Simulation summary

* CaMgNH (I41md), -1.5% biaxial strain in the (100) plane: r²SCAN0 calculated lowest direct bandgap 3.727 eV
* ordered CaZr<sub>0.5</sub>Ti<sub>0.5</sub>O<sub>3</sub> (I4/m): WC (remark: without LO-TO splitting) highest Γ-point phonon frequency 825 1/cm
* half-Heusler MnPtSn (F-43m): DFT-PBE (remark: without LO-TO splitting) highest Γ-point phonon frequency 164 1/cm
* GeBi2Te4, sheet: DFT-HSE06 (remark: doubtful) ionization energy 5.50 eV
* FeNiB<sub>2</sub> (Pmc2<sub>1</sub>), ε_[100] = -2.25%, uniaxial: SevenNet-l3i5 (machine-learned potential) cell volume per atom 8.1 Å3/atom
* SbAl<sub>2</sub>NP<sub>2</sub> (I-4m2): DFT-r2SCAN (remark: doubtful) near-Fermi-level density of states (DOS, window half-width ≈ 0.2 eV) 0.212 states/eV per atom
* TiSnSe<sub>4</sub>, isolated sheet, biaxial in-plane strain ε = +4.8%: DFT-PBE E<sub>vac</sub> − E<sub>F</sub> 6.02 eV
* Cd<sub>6</sub>HgTe<sub>7</sub> (R3m), ε_[0001] = -3%, uniaxial: RPBE cell volume per atom 37.6 Å3/atom